When a surface O atom (bonded to 3 Hf, and to Ti of the adsorbate; 1.2 Å below the adsorbate-free surface's top heavy atom) beside intact adsorbed TiF4 on hydroxylated monoclinic HfO2(-111), with 2.3 terminal OH and 2.3 bridging OH per nm² (coverage 0.76 per nm²) is calculated with r2SCAN on r2SCAN+rVV10 geometries, the atoms-in-molecules (AIM) charge on O in the ground state is -1.31 e and the atoms-in-molecules (AIM) charge on O with the core vacancy present and its charge counted is -0.81 e.

We ran r2SCAN on F at the O position neighboring a missing Hf atom in HfSiO₄ (I4₁/amd, no. 141) (in the q = -1 charge state) and found that its average Bader charge of 2 O atoms 2.4 Å from the defect center is -1.44 e, its mean Bader charge on the 2 O atoms in the lower-valued of 2 groups at 2.5 Å from the defect centre is -1.45 e, its Bader charge of one O atom 2.5 Å from the defect center (higher value of the 2 types at that distance) is -0.79 e, its Bader partial charge q on one silicon atom lying 2.6 Å from the defect center is 3.20 e, its Bader partial charge q on one silicon atom lying 2.9 Å from the defect center is 3.19 e and its Bader partial charge q on one hafnium atom lying 2.9 Å from the defect center is 2.73 e.

When an extra O atom in amorphous W36Si14N50 (in one cell, at the most stable site, with nearby atoms Si 1.67, W 2.20, W 2.51, W 2.58 Å away) is calculated with r2SCAN (remark: a learned potential made the glass), the Bader effective charge of O is -1.47 e, the est. partial vol. of O is 1.0 Å3 and the largest single-atom displacement in the host matrix (species: Si) is 1.13 Å.

We ran r2SCAN on La at the Zr position neighboring Ti at the Hf position in HfZrO₄ (Pc, no. 7) (polar o-phase, (001) planes stacked Hf/Zr/Hf/Zr, q = -1) and found that its Bader partial charge q on one oxygen atom lying 4.2 Å from the defect center is -1.33 e.

When Be on Ga's site next to C on O's site in beta-Ga2O3 (C2/m) (charge +1, on the O site with 3 Ga at 1.84 to 1.94 Å and the Ga site with 4 O at 1.84 to 1.87 Å, atom: O with 1 C at 1.28 Å and 1 Ga at 1.97 Å, 1.3 Å from the defect) is calculated with r2SCAN, the QTAIM atomic charge of O in the ground state is -1.22 e and the Bader charge difference Δq of O (defective minus pristine crystal) is 0.08 e.

We ran r2SCAN on B on Mg's site next to Sc on Mg's site in MgO (Fm-3m) (charge +2) and found that its average Bader charge of 2 O atoms 1.7 Å from the defect center is -1.55 e, its Bader partial charge q on one oxygen atom lying 1.9 Å from the defect center is -1.66 e, its Bader partial charge q on one oxygen atom lying 2.6 Å from the defect center is -1.60 e, its average Bader charge of 3 O atoms 2.7 Å from the defect center is -1.65 e, its Bader partial charge q on one oxygen atom lying 3.0 Å from the defect center is -1.60 e and its average Bader charge of 2 Mg atoms 3.6 Å from the defect center is 1.66 e.

We ran r2SCAN on r2SCAN+rVV10 geometries on a surface O atom (bonded to H and 2 La, and to Zr of the adsorbate; donating an H bond to O; 0.1 Å below the adsorbate-free surface's top heavy atom) beside the adsorbed product of the step O-H* + O-Zr(C5H5)(NMe2)2* → (O)2Zr(C5H5)(NMe2)* + HNMe2 (earlier: ZrCp(NMe2)3 binds at O-H and loses NMe2 as HNMe2) on hydroxylated (0001) slab of hexagonal La₂O₃ (OH coverage: 10.0 nm⁻²) (surface coverage 0.83 nm⁻²) (remark: one of several forms of this termination; the surface is metastable, as it has a lower form; the product may have lower forms) and found that its atoms-in-molecules (AIM) charge on O in the ground state is -1.36 e.

We ran r2SCAN on r2SCAN+rVV10 geometries on a surface O atom (bonded to 2 Al, and to B of the adsorbate; 0.1 Å below the adsorbate-free surface's top heavy atom; one of 3 alike) beside the adsorbed product of the step O-H* + (O)2BCl* → (O)3B* + HCl (earlier: BCl3 binds at O-H and loses Cl as HCl, then the grafted group loses Cl as HCl to another O-H) on hydroxylated α-Al₂O₃(0001) surface with 15.3 bridging OH groups per nm² (surface coverage 0.73 nm⁻²) (remark: the product may have lower forms) and found that its atoms-in-molecules (AIM) charge on O in the ground state is -1.64 e, its atoms-in-molecules (AIM) charge on O with the core vacancy present and its charge counted is -0.93 e and its range (max − min) of O 1s shifts over like atoms in the initial-state approximation is 0.12 eV.

We ran r2SCAN on r2SCAN+rVV10 geometries on an O atom (bonded to C; one of 3 alike) of intact adsorbed Cr(CO)6 on clean Mo(110) (surface coverage 0.89 nm⁻²) and found that its atoms-in-molecules (AIM) charge on O in the ground state is -1.14 e and its range (max − min) of O 1s shifts over like atoms in the initial-state approximation is 0.05 eV.

When a surface O atom (bonded to 2 Si, and to Al of the adsorbate; 0.1 Å above the adsorbate-free surface's top heavy atom) beside intact adsorbed AlMe2Cl on bare alpha-quartz SiO₂ (0001) with a siloxane (Si–O–Si) bridged termination (surface coverage 0.70 nm⁻²) is calculated with r2SCAN on r2SCAN+rVV10 geometries, the atoms-in-molecules (AIM) charge on O in the ground state is -1.66 e and the atoms-in-molecules (AIM) charge on O with the core vacancy present and its charge counted is -0.95 e.

When Ge at the Zr position neighboring Ge at the Zr position in monoclinic ZrO₂ (P2₁/c, no. 14) (in the q = -2 charge state) is calculated with r2SCAN, the Bader partial charge q on one oxygen atom lying 3.8 Å from the defect center is -1.30 e, the Bader partial charge q on one oxygen atom lying 3.9 Å from the defect center is -1.31 e, the Bader partial charge q on one zirconium atom lying 4.0 Å from the defect center is 2.65 e, the Bader partial charge q on one oxygen atom lying 4.4 Å from the defect center is -1.32 e, the Bader partial charge q on one zirconium atom lying 4.4 Å from the defect center is 2.66 e and the Bader partial charge q on one oxygen atom lying 4.9 Å from the defect center is -1.30 e.

When an O atom (in C6MoO6; bonded to C; one of 2 alike) of reacted Mo(CO)6 (split into C5MoO5 (on Ta) and CO (on Ta)) on bare θ-TaN(0001), ending in Ta (coverage 1.12 per nm²) is calculated with r2SCAN on r2SCAN+rVV10 geometries (remark: the surface is metastable, as it has a lower form; other products may be lower), the atoms-in-molecules (AIM) charge on O in the ground state is -1.13 e.

When a surface O atom (bonded to H and 2 Zn; accepting an H bond from O; 0.2 Å above the adsorbate-free surface's top heavy atom) beside the adsorbed product of the step O-H* + InMe2(dmp) → O-InMe(dmp)* + CH4 (dmp = 3-dimethylaminopropyl) on hydroxylated wurtzite ZnO(0001) with a bridging OH density of 5.6 × 10¹⁴ cm⁻² (surface coverage 0.92 nm⁻²) is calculated with r2SCAN on r2SCAN+rVV10 geometries (remark: the slab has an unscreened polarization field; the product may have lower forms), the atoms-in-molecules (AIM) charge on O in the ground state is -1.29 e and the atoms-in-molecules (AIM) charge on O with the core vacancy present and its charge counted is -0.81 e.

When a surface O atom (bonded to 2 In, and to Si of the adsorbate; 0.2 Å above the adsorbate-free surface's top heavy atom) beside reacted SiCl4 (split into Cl3Si (on O) and Cl (on In)) on clean bixbyite In₂O₃(111) surface (surface coverage 0.56 nm⁻²) is calculated with r2SCAN on r2SCAN+rVV10 geometries (remark: other products may be lower), the atoms-in-molecules (AIM) charge on O in the ground state is -1.50 e and the atoms-in-molecules (AIM) charge on O with the core vacancy present and its charge counted is -0.90 e.

We ran r2SCAN on r2SCAN+rVV10 geometries on a surface O atom (bonded to H and Si, and to Al of the adsorbate; level with the adsorbate-free surface's top heavy atom) beside intact adsorbed AlCl3 on OH/H-terminated Si₀.₅Ge₀.₅(100) (OH on Si and H on Ge of each dimer, alternating sides along the row) (surface coverage 0.82 nm⁻²) (remark: one random arrangement of the alloy) and found that its atoms-in-molecules (AIM) charge on O in the ground state is -1.55 e and its atoms-in-molecules (AIM) charge on O with the core vacancy present and its charge counted is -1.02 e.

We ran r2SCAN on Zn on Cu's site in Cu2O (Pn-3m) (charge -1) and found that its average Bader charge of 2 O atoms 2.0 Å from the defect center is -1.13 e, its Bader partial charge q on one copper atom lying 2.5 Å from the defect center is 0.50 e, its average Bader charge of 4 Cu atoms 2.7 Å from the defect center is 0.52 e, its average Bader charge of 2 Cu atoms 3.1 Å from the defect center is 0.53 e, its average Bader charge of 2 O atoms 3.2 Å from the defect center is -1.09 e and its Bader partial charge q on one copper atom lying 3.4 Å from the defect center is 0.54 e.

When an O atom (in C6H15O3Si; bonded to C and Si; one of 3 alike) of reacted Si(OEt)4 (split into C6H15FO3Si (with F from the slab, with no bond to the surface) and C2H5O (on Si)) on silicon (100) surface in the 2×1 reconstruction with one fluorine atom bonded to each dimer atom (surface coverage 0.85 nm⁻²) is calculated with r2SCAN on r2SCAN+rVV10 geometries (remark: other products may be lower), the atoms-in-molecules (AIM) charge on O in the ground state is -1.39 e, the atoms-in-molecules (AIM) charge on O with the core vacancy present and its charge counted is -0.77 e, the screening electrons gained by the adsorbate with the core hole (Bader count, which overstates charge transfer) is 0.10 and the range (max − min) of O 1s shifts over like atoms in the initial-state approximation is 0.12 eV.

We ran r2SCAN on r2SCAN+rVV10 geometries on a surface O atom (bonded to 2 Ti, and to O of the adsorbate; 0.1 Å above the adsorbate-free surface's top heavy atom) beside adsorbed atomic O on bare, unpassivated (101) surface of the anatase polymorph of TiO₂ (surface coverage 0.86 nm⁻²) and found that its atoms-in-molecules (AIM) charge on O in the ground state is -0.54 e and its atoms-in-molecules (AIM) charge on O with the core vacancy present and its charge counted is -0.32 e.

When an O atom (in C13H17HfO; bonded to C and Hf) of reacted Hf(MeCp)2Me(OMe) (split into C13H17HfO (on O) and CH3 (on Ru)) on O(2×2)/Ru(0001) surface with hcp-site O at 1/4 ML coverage (surface coverage 0.57 nm⁻²) is calculated with r2SCAN on r2SCAN+rVV10 geometries (remark: other products may be lower), the atoms-in-molecules (AIM) charge on O in the ground state is -1.22 e, the atoms-in-molecules (AIM) charge on O with the core vacancy present and its charge counted is -0.73 e and the screening electrons gained by the adsorbate with the core hole (Bader count, which overstates charge transfer) is 0.40.